First-principles data

single H atom inserted into amorphous Ta50C25N25, average over structural models, each at its lowest-energy site by DFT (r2SCAN) (remark: a learned potential made the glass) -> d_NN of H 1.92 Å, number of nearest neighbors of H 2.7